cubic boron monoarsenide [F-43m], K at the B position / DD-RSH-CAM / minimum K–As interatomic distance in charge state +2: 2.56 Å / displacement of K from the lattice site in charge state +2: 0.91 Å / minimum K–As interatomic distance in charge state +1: 2.44 Å / displacement of K from the lattice site in charge state +1: 1.00 Å / minimum K–As interatomic distance in charge state 0: 2.44 Å / displacement of K from the lattice site in charge state 0: 1.03 Å